Calculated properties

Formula & Symmetry & Method & Computed surface bandgap E$_g$ [eV] \\
\hline
ordered In$_{0.5}$Ga$_{0.5}$AlTe$_3$ & P2$_1$, monoclinic & a search for surface states (r2SCAN) & 1.61 \\